First-principles data

sX-LDA gives a (110)-oriented surface of rock-salt barium polonide (5.0 Å thick film) an electron affinity of 2.47 eV.